DFT results

* rock-salt cadmium oxide, (001) facet, 7.0-Å-thick slab: PBEsol γ_surf 0.68 J/m2; vs measured: CdO (Fm-3m): mean surface energy = 0.5 J/m² (rough surface enthalpy from heat of dissolution of powder, heat of solution calorimetry)
* ZnCdBeSe3 [No. 156], (11-20) facet, 5.9-Å-thick slab: PBEsol+D3(BJ) EA 3.84 eV
* InAl3Sb4 [No. 215]: revPBE calculated largest eigenvalue gap in the neighborhood of the Fermi level 1.047 eV, calculated HOMO-LUMO energy gap ΔE_HL 1.047 eV
* Ni2CaSi2 [No. 139], (100) facet, 8.0-Å-thick slab: PBE density of states within about 0.2 eV of the Fermi energy 0.587 states/eV per atom